Computed values

According to PBE+U, FeO₆OsSr₂ [P1̄, No. 2] has a net moment of 0.00 μB/atom.

According to r²SCANh, ilmenite O₃SnTi has a net moment of 0.00 μB/atom.

According to r²SCAN+rVV10, Lu5Au2Te2 [Cmce] has a net moment of 0.00 μB/atom.

At the r²SCAN level, O₄Ra₂Si [C2/m, No. 12] shows a net moment of 0.00 μB/atom.

According to r²SCAN+rVV10, InSn2Br5 [I4/mcm] has a net moment of 0.00 μB/atom.

According to r²SCAN, double perovskite CuLa₂O₆Ru has a net moment of 0.00 μB/atom.

According to r²SCAN, CoMn₂ [I4/mmm, No. 139] has a net moment of 0.00 μB/atom.

According to r²SCAN, Mg3In [P63/mmc] has a net moment of 0.00 μB/atom.

According to r²SCAN+rVV10, NaF·3H₂O [Imm2, No. 44] has a net moment of 0.00 μB/atom.

At the PBE level, thortveitite (O₇Sc₂Si₂) [C2/m, No. 12] shows a net moment of 0.00 μB/atom.

At the PBE level, IrY₄ [P4/nbm, No. 125] shows a net moment of 0.00 μB/atom.

At the r²SCAN+U level, F₄KMn [P2₁/c, No. 14] (remark: the magnetic order is undecided) shows a net moment of 0.67 μB/atom.

According to PBE, La₃MnN₅ [I4/mcm, No. 140] has a net moment of 0.09 μB/atom.

According to r²SCAN, InLu₂Ni [Fm3̄m, No. 225] has a net moment of 0.00 μB/atom.

At the r²SCAN level, Co₆Fe₆Sc [Immm, No. 71] shows a net moment of 2.02 μB/atom.

According to HSE06+D3, Bi2Se3 [P21/m] has a net moment of 0.00 μB/atom.

At the r²SCAN level, AsCsZn [P6₃/mmc, No. 194] shows a net moment of 0.00 μB/atom.

According to r²SCAN, calcium ferrite-type Al₂CaO₄ [Pnma, No. 62] has a net moment of 0.00 μB/atom.

At the r²SCAN+rVV10 level, BrClEu [Pnma, No. 62] shows a net moment of 2.33 μB/atom.

According to r²SCAN, Fe₂LiO₄Zn [I4̄m2, No. 119] has a net moment of 0.00 μB/atom.

At the PBE level, INdO₂Pb [Cmcm, No. 63] (remark: 4f moments left out) shows a net moment of 0.00 μB/atom.

At the r²SCAN+U level, CrGeO₆Sr₂ [P4/mmm, No. 123] shows a net moment of 0.00 μB/atom.

At the r²SCAN level, B₂O₆TaTl [R3̄c, No. 167] shows a net moment of 0.00 μB/atom.

According to r²SCAN+rVV10, Br₃GeTl [R3m, No. 160] has a net moment of 0.00 μB/atom.